First-principles data

| formula | symmetry | system | method | average surface energy [J/m^2] | average of the principal surface stresses (mean of both faces, tension positive) [N/m] |
|---|---|---|---|---|---|
| (0 0 1) orthorhombic Ti₆SiN₄ surface | Cmcm | TiSi termination above Ti and, on the other side, Ti termination above N | r2SCAN meta-GGA | 2.23 | 3.1 |
| (1 0 0) A-site-ordered perovskite LaCu₃Ru₄O₁₂ surface | - | LaCu₃O₄ termination above 2 O and, on the other side, 2 O termination above 2 O and 4 Ru | r2SCAN meta-GGA | 1.44 | 0.5 |
| ThRh4B4 | P42/nmc | (001) surface, ending in Th over Rh2B2 and, on the other side, ending in Rh2B2 over Rh2B2 | r2SCAN meta-GGA | 1.70 | 2.1 |
| (2 0 3) triclinic YZr₄O₉ surface | P1 | Zr₂O₄ termination above YZrO₃ and, on the other side, ZrO termination above O | r2SCAN meta-GGA | 1.36 | 1.0 |